RuWNbTi (Pmmm); HSE06; theoretical band gap 0.00 eV